{"formula": "pristine (110) facet of rutile-type TiO2", "case": "O atom (in ClMoO2; bonded to Mo, and to Ti of the surface) of reacted MoO2Cl2 (split into ClMoO2 (on O and Ti) and Cl (on Ti)), at a coverage of 0.87/nm²", "xc": "r2SCAN+rVV10", "remark": "other products may be lower", "length of the O–Mo bond [angstrom]": 1.75, "d(O–Ti_surf) [angstrom]": 2.10, "z coordinate relative to the highest non-hydrogen atom of the slab without adsorbate [angstrom]": 0.8}
{"formula": "surface-fluorinated bixbyite Y2O3(111) (3.1 F_br/nm²)", "case": "O atom (in ClMoO2; bonded to Mo, and to Y of the surface) of reacted MoO2Cl2 (split into ClMoO2 (on O and Y) and Cl (on Y)), at a coverage of 0.52/nm²", "xc": "r2SCAN+rVV10", "remark": "other products may be lower", "length of the O–Mo bond [angstrom]": 1.72, "d(O–Y_surf) [angstrom]": 2.55, "z coordinate relative to the highest non-hydrogen atom of the slab without adsorbate [angstrom]": 1.4}